DFT results

MoAsP (Cm, no. 8)
functional: revPBE
remark: doubtful: it includes the strain energy of another functional's geometry
energy of mixing from MoP2 and MoAs2 in the C2/m structure: 27.44 meV/atom